[DD-PBE0 on HSE06 geometries] diamond cubic Si (Fd-3m), Au on Si's site next to B on Si's site, charge 0, spin 1, about C1 symmetry, nucleus: Au with 1 B at 2.27 Å and 3 Si at 2.47 to 2.49 Å, part of the defect, 2.27 Å from the atom with the most spin (remark: transition-metal guests' couplings missed their lab check; the ground state is unsure; the orbital term is left out, and may be large): A_iso(¹⁹⁷Au) = 13.1 MHz, ¹⁹⁷Au hyperfine anisotropy parameter (A_∥ − a_iso)/2 = -7.96 MHz